Simulation summary

formula	space group	system	functional	EA [eV]
Mg2GeO4	Pbam	(010) surface, 18.0 Å film	HSE06	2.40